DFT results

| crystal | symmetry | functional | result |
|---|---|---|---|
| elpasolite Rb<sub>2</sub>NaGdF<sub>6</sub> | - | DFT (r2SCAN) | n(Rb 4p) per atom summed over filled states 6.0; occupied Rb 4p band center relative to the valence band maximum -7.90 eV; n(Gd 5d) per atom summed over filled states 1.1; occupied Gd 5d band center relative to the valence band maximum -2.15 eV; n(Gd 4f) per atom summed over filled states 7.1; occupied Gd 4f band center relative to the valence band maximum -0.63 eV |
| CuAu<sub>6</sub>Zn<sub>2</sub> | C2/m | DFT (r2SCAN) | bulk resistivity times mean free path along the axis where the product is largest 13.2 ×10⁻¹⁶ Ω m² |
| YbCoH3 | Pm-3m | r²SCAN shifted to the HSE06 gap | zero-frequency electronic refractive index 2.81; electronic dielectric constant 7.87; index of refraction n for 589 nm light 3.09; direct absorption edge (α = 1 μm⁻¹) 2.74 eV; calculated absorption onset energy minus bandgap 0.05 eV; direct absorption edge (α = 10 μm⁻¹) 2.83 eV |
| Cu<sub>8</sub>As | I4/mmm | DFT (r2SCAN) | Bader volume averaged over Cu sites 11.5 Å3; Bader volume averaged over As sites 16.1 Å3 |
| RbLiSO4 | P21/c | DFT (r2SCAN) | distance between the nearest sulfur and oxygen atoms 1.47 angstrom; distance between the nearest lithium and oxygen atoms 1.91 angstrom; distance between the nearest rubidium and oxygen atoms 2.88 angstrom |
| SrAgSn<sub>4</sub> | P2<sub>1</sub>/m | DFT (r2SCAN) | Sr 4d PDOS at E<sub>F</sub> (states/eV/Sr atom) 0.29; Ag 4d PDOS at E<sub>F</sub> (states/eV/Ag atom) 0.062; Sn 5s PDOS at E<sub>F</sub> (states/eV/Sn atom) 0.083; Sn 5p PDOS at E<sub>F</sub> (states/eV/Sn atom) 0.39 |
| axinite (Ca<sub>2</sub>FeAl<sub>2</sub>HSi<sub>4</sub>BO<sub>16</sub>) | - | r²SCAN+U | C45 2.5 GPa; C46 8.6 GPa; C56 7.7 GPa |
| Pb<sub>2</sub>Cu(BO<sub>3</sub>)<sub>2</sub> | P2<sub>1</sub>/c | DFT (r2SCAN) | C44 39.1 GPa; C55 24.3 GPa; C66 26.2 GPa; C15 2.4 GPa; C25 3.2 GPa; C35 7.6 GPa |